First-principles data

LDA run on CoFeLa₂Si₂ (P-4m2), -0.5% biaxial strain in the (100) plane finished: density of states within about 0.2 eV of the Fermi level = 0.517 states/eV per atom
PBEsol run on AuIn₄ (I4/mmm) finished: density of states within about 0.2 eV of the Fermi level = 0.403 states/eV per atom
LDA run on A15 SnZr₃ (Pm-3n) finished: density of states within about 0.2 eV of the Fermi level = 1.384 states/eV per atom
optB88-vdW run on NbMoIr3Co3 (Pm) finished: density of states within about 0.2 eV of the Fermi level = 0.771 states/eV per atom, spin polarisation near the Fermi level = 10.89 %, largest spin moment on one atom = 0.511 μB